{"formula": "alpha-Al2O3", "case": "substitutional Rh on the Al site, charge -3, spin 1/2, about C1 symmetry, nucleus: Rh with 3 O at 2.05 to 2.12 Å and 1 Al at 2.29 Å, part of the defect and with the most spin", "xc": "HSE", "remark": "transition-metal guests' couplings missed their lab check; this charge is never the stable one; the orbital term is left out, and may be large", "principal ¹⁰³Rh hyperfine value (smallest in size) [MHz]": 45.2, "principal ¹⁰³Rh hyperfine value (middle in size) [MHz]": 66.3, "principal ¹⁰³Rh hyperfine value (largest in size) [MHz]": 129, "core-polarization part of the isotropic ¹⁰³Rh hyperfine coupling [MHz]": 15.2}